With r2SCAN+rVV10, we obtain for Ti<sub>4</sub>Mn<sub>4</sub>Co<sub>4</sub>SnGe<sub>3</sub> (P-43m) an E<sub>f</sub> of -0.32 eV/atom.

With rVV10, we obtain for Cu at the Ca position (CuCa) in CaGe<sub>3</sub>S<sub>4</sub> (Pm) (1 in 4) a theoretical max. energy gap near E<sub>F</sub> of 0.536 eV and a theoretical highest occupied to lowest unoccupied eigenvalue gap of 0.000 eV.

With r2SCAN+rVV10, we obtain for a neutral Te-on-Os antisite in RuOsTe4 (P2/m) (24-atom cell) (remark: doubtful: the moment doesn't fit the electron count, so bands are partly filled on this k-mesh) a net μ<sub>spin</sub> per cell of 0.519 Bohr magnetons and a max. atomic spin moment m<sub>s</sub> of 0.076 Bohr magnetons.

Calculations on a neutral missing Pa atom (VPa) in Pa<sub>3</sub>P<sub>4</sub> (I-43d) (28-atom cell) with r2SCAN yield an electronic DOS in a window of about ±0.4 eV centered on the Fermi energy of 1.126 states/eV per atom.

With PBEsol, we obtain for the (110) surface of NbMnIrAl (F-43m) (10.7 Å film) an electronic DOS in a window of about ±0.2 eV centered on the Fermi energy of 0.571 states/eV per atom, a spin polarization near the Fermi level of -14.38 % and a max. atomic spin moment m<sub>s</sub> of 3.191 Bohr magnetons.

Calculations on CaGaBSnO<sub>6</sub> (R3) with WC (remark: doubtful: this method may have relaxed the cell to another structure than the given one) yield an atomic volume of 12.1 Å3/atom.

With r2SCAN, we obtain for the (100) surface of Ga<sub>5</sub>As<sub>4</sub>Sb (I-4) (13.6 Å film) an EA of 3.64 eV.

With PBEsol, we obtain for the (010) surface of Y<sub>2</sub>ScGaN<sub>4</sub> (C2/m) (6.5 Å film) a surface formation energy of 1.88 J m-2.